Computed values

Experiment gives InAs (F-43m) a bulk modulus of 57.94 GPa. wurtzite indium(III) arsenide was studied in r2SCAN, where its bulk modulus equals 58 GPa.
ScCu2In3 (P6/mmm) was studied in HSE06, where its bulk modulus equals 75 GPa.
Within PET-OMat-S (machine-learned potential), orthorhombic Al₃NPAs (Imm2, #44) is found to have a bulk modulus of 95 GPa.
NiCu2Al (I4/mmm) was studied in MACE-MPA-0 (machine-learned potential), where its bulk modulus equals 141 GPa.
Within PBEsol, trigonal Hf₂N₂S (P3̄m1, #164) is found to have a bulk modulus of 181 GPa.
Within PBEsol, Sc3Al2N5 (C2/m) is found to have a bulk modulus of 224 GPa.
Within PET-MAD-S 1.6 (machine-learned potential), orthorhombic CuPSe (Pnma, #62) is found to have a bulk modulus of 72 GPa.
monoclinic Sn₃TaS₅Se₃ (Pm, #6) was studied in r2SCAN+rVV10, where its bulk modulus equals 33 GPa.
Within PBEsol, InGa2NSb2 (Cm) is found to have a bulk modulus of 64 GPa.
Within PBEsol, tetragonal silver aluminum diselenide (P4₂/m, #84) is found to have a bulk modulus of 11 GPa.
Within LDA, Ti3S2Se4 (P-3m1) is found to have a bulk modulus of 53 GPa.
monoclinic ZnCdMgO₃ (P2₁/m, #11) was studied in PET-OMAD-S (machine-learned potential), where its bulk modulus equals 157 GPa.